Calculated properties

Compound  Space group  Case  Method  Remark  Result
gas-phase negative ion formation via e⁻ + CF3CH2CHF2 → CHF2CH2CF2⁻ + F  -  parent molecule: 1,1,1,3,3-pentafluoropropane  B2GP-PLYP-D3(BJ)//ωB97X-D3(BJ)  not checked against measurements  reaction threshold energy from thermochemistry at 0 K 4.12 eV
adsorbed Si atom on Si-terminated RhSi(001) (MnP structure)  -  ideal cut, lowest-energy termination  RPBE  the same calculation in r2SCAN missed its lab check on pure metals' adatoms; its lowest form is Si vacancy plus 2 × Si adatom; a lower form of the defect may exist; this ideal face wouldn't be stable in equilibrium  migration barrier along [010] 0.81 eV; E_TS − E(lowest metastable state) on the migration path along [010] 0.71 eV
an O vacancy with 2 N in place of 2 O beside it near the interface of amorphous HfO2 on amorphous InGaZn4O7  -  0.6 Å into the amorphous InGaZn4O7 from interface 1  HISS  one site in one model; one charge is only metastable; includes a wider rearrangement of the stack; the same calculation in HSE06 missed its lab check  Fermi level above the amorphous InGaZn4O7 VBM at which charge states 0 and -1 have equal formation energy 5.23 eV; Fermi level above the amorphous InGaZn4O7 VBM at which charge states 0 and -2 have equal formation energy 4.43 eV
low-density a-InGaZnO4 model with ρ = 5.53 g·cm⁻³  -  O atom (bonded to 1 In, 1 Ga and 1 Zn at 1.84 to 2.06 Å), defect-free, quenched sample 1  LAK on r2SCAN geometries  such values missed their lab check; a learned potential made the glass; the sign means little, as η is near 1  NQCC C_Q for ¹⁷O -4.77 MHz
P21/c monoclinic phase of Hf0.5Zr0.5O2 with B dopants at 6.25% of cation sites and charge-neutralizing O vacancies at 1.56% of sites  -  stress-free, one quasi-random Hf15Zr15B2O63 cell  r²SCAN  -  average clamped static dielectric constant 18.0; lowest principal low-frequency permittivity at constant strain, electronic plus ionic 15.5; intermediate principal static dielectric constant at constant strain 18.6; ε_max^S (static, largest principal value) 19.8
Ti2CN  I4_1/amd, No. 141  diffusion of the Ru(Ti)-v(Ti) complex, an ordered alloy  RPBE on r2SCAN geometries  the same calculation in r2SCAN missed its lab check; diffusion in real samples may be far faster  activation energy for diffusion including the vacancy formation energy relative to bulk titanium 8.74 eV
clean RuAl(110) slab  -  Ga atom (in CH3Ga; bonded to C, and to 2 Ru of the surface) of reacted GaMe3 (split into CH3Ga (on Ru), CH3 (on Ru) and CH3 (on Al and Ru)), coverage 1.00 per nm²  r2SCAN+rVV10  other products may be lower  Ga-C bond distance 1.95 angstrom; minimum Ga–Ru bond distance to the substrate 2.42 angstrom; length of the longest bond from gallium to surface ruthenium 2.47 angstrom; vertical offset Δz from the highest non-H atom of the pre-adsorption surface 2.0 angstrom
WC  P-6m2  free-standing 1.77 nm thick (10-10) film, 14 atomic layers, unlike faces with the top one C-terminated, 300 K, current along [1-210]  RPBE on rescaled r2SCAN geometries  not checked against measurements; functionals differ widely on its moments  G_ball/W (ΔE_F = -0.2 eV) 16.3 G₀/nm; G_ball/W (ΔE_F = -0.1 eV) 15.0 G₀/nm; G_ball/W (ΔE_F = +0.1 eV) 11.6 G₀/nm; G_ball/W (ΔE_F = +0.2 eV) 9.84 G₀/nm
3C-SiC  -  Be-on-C substitution (Be(C)), neutral, 2 unpaired electrons, 1e20 defects/cm³  HSE06 (partly with r2SCAN force constants) + T-matrix and Boltzmann transport  the same calculation in r2SCAN missed its lab check; leaves out scattering by the defect's spin or reorientation; from a small supercell, whose images affect the defect strongly  ⟨τ_ph-def⁻¹⟩ at 2 THz 1.4 ns⁻¹; ⟨τ_ph-def⁻¹⟩ at 3 THz 12 ns⁻¹; ⟨τ_ph-def⁻¹⟩ at 4 THz 100 ns⁻¹; ⟨τ_ph-def⁻¹⟩ at 6 THz 280 ns⁻¹; ⟨τ_ph-def⁻¹⟩ at 8 THz 210 ns⁻¹; ⟨τ_ph-def⁻¹⟩ at 12 THz 130 ns⁻¹
Sb_3 cluster on the clean α-Al2O3(0001) surface  -  unreacted with the surface  r2SCAN+rVV10  this method missed its lab check; the flat form isn't level  energy of the heaped or upright form less the flat-lying form 1.44 eV
gaseous PCl2(NHMe)  -  name: dichloro(methylamino)phosphine  ωB97X-D3(BJ)  -  net Hirshfeld charge on the P atom 0.23 e; least positive chlorine partial atomic charge (Hirshfeld) -0.13 e; Hirshfeld charge of the most positive chlorine atom -0.10 e; Hirshfeld charge on the methylamido ligand 0.00 e
clean Si(001)-2x1  -  reaction As2(g) → As2* (adsorption of a growth species), 2.36 nm² cell  r2SCAN+rVV10  not checked against measurements  adsorption energy E_ads (negative if bound) -4.20 eV
AlB2-type ZrB2  P6/mmm  r2SCAN structure  HSE06 + Boltzmann transport with a constant mean free path  not checked against measurements  transverse ordinary magnetoresistance Δρ/ρ_0 (three-axis mean, B × mean free path = 100 T·nm) 1.8 %; transverse ordinary magnetoresistance Δρ/ρ_0 (three-axis mean, B × mean free path = 1000 T·nm) 76 %; orbital Δρ_∥/ρ_0 averaged over three axes at Bℓ = 100 T·nm 1.5 %; orbital Δρ_∥/ρ_0 averaged over three axes at Bℓ = 1000 T·nm 42 %
zinc-blende Si0.5Ge0.5  F-43m, No. 216  P-on-Si substitution adjacent to a Si vacancy defect (P(Si)–v(Si)), an ordered alloy, charge 0, spin 1/2, about C1 symmetry, nucleus: Si with 4 Ge at 2.40 to 2.49 Å, 5.81 Å from the atom with the most spin  DD-PBE0 on HSE06 geometries  the ground state is unsure  Voronoi spin population of the atom 0.038 electrons
Al3Os2  I4/mmm, No. 139  (101) top surface, current along [010], single crystal with fully diffuse surfaces  r2SCAN + a Boltzmann size-effect model  not checked against measurements; its bulk resistivity comes from a calculation that missed its lab check  ρ_film (5 nm, 295 K) 18.8 μΩ cm; ρ_film (10 nm, 295 K) 14.6 μΩ cm; ρ_film (20 nm, 295 K) 12.2 μΩ cm
gaseous aluminium trichloride dimer (Al2Cl6)  -  Al atom (bonded to 4 Cl; one of 2 alike), isolated molecule  RPBE ΔSCF on r2SCAN+rVV10 geometries  its lab check passed, but lacked some of these elements  Al 2p3/2 chemical shift referenced to the aluminum atom bonded to 3 Cl in the free AlCl3 molecule -0.06 eV
an isolated pair of neutral F and Ba atoms  -  lowest electronic state found, the interaction energy over the bare nuclei's repulsion  scalar-relativistic r2SCAN  not checked against measurements  screening function at r = 1.1 Å 0.00639; screening function at r = 1.2 Å 0.00396; screening function at r = 1.3 Å 0.00230; screening function at r = 1.4 Å 0.00113; screening function at r = 1.5 Å 0.000279; screening function at r = 1.6 Å -0.000366
tetragonal (P42/nmc) ZrO2 co-doped with La on 6.25% and Al on 6.25% of the cation sites, with compensating vacancies on 3.12% of the O sites  -  stress-free, one quasi-random Zr28La2Al2O62 cell  r²SCAN  the same calculation in r2SCAN+rVV10 missed its lab check; the polar phase is strongly distorted; the tetragonal cell is distorted, and is tetragonal only on average  total energy relative to the ferroelectric orthorhombic phase (Pca21) -50.1 meV per formula unit
wurtzite AlN with 16.7% Mg and 16.7% Zr on the cation sublattice  -  (0001) film at +1% biaxial strain, one quasi-random Al32Mg8Zr8N48 cell  r²SCAN  not checked against measurements  lattice parameter a 3.279 angstrom; cell parameter c 4.998 angstrom
crystalline ZnCl2  Pna21  etch reaction ZnCl2(s) + C2H6(g) → ZnCl(C2H5)(g) + HCl(g)  rev-vdW-DF2//r2SCAN+rVV10  only r2SCAN+rVV10 has a lab check's verdict  overall reaction energy, normalised to the number of atoms removed 2.64 eV
the reaction Ru(dmpd)2* + H* → Ru(dmpd)* + Hdmpd* on Ru(0001)  -  Hdmpd: 2,4-dimethyl-1,3-pentadiene, dmpd: 2,4-dimethylpentadienyl  rev-vdW-DF2  this method puts whole depositions too far uphill  Δ_rE for separately adsorbed species -2.80 eV
the aqueous cleavage of the Si-O bond of Si(OSiH3)2(OH)-OSiH3 (a cluster model of SiO2) by water (helped by HF)  -  3 further explicit waters, etchant at 1 mol/L, associative path  B3LYP-D4/C-PCM  this method missed its lab check  Gibbs free energy increase at 25 °C between the two points that define the ωB97M-V barrier 92.0 kJ mol⁻¹
clean P-terminated Si(001)-(2×1)  -  reaction 2 P (top layer) → P2(g) + a dimer vacancy (desorption of a group V dimer) at the two atoms of one dimer (bare P and bare P), 2.36 nm² cell  HSE06-D3(BJ)//r2SCAN+rVV10  not checked against measurements; for the first to leave a perfect terrace; no saddle was found  energy barrier 6.10 eV
the gas-phase ligand exchange Nb(CH3)3Cl2 + Si2H6 → NbH(CH3)3Cl + SiH3SiH2Cl  -  -  ωB97M-V//ωB97X-D3(BJ)  not checked against measurements  H(TS) − H(separated reactants) at 298 K on the singlet (S = 0) surface 98.3 kJ mol⁻¹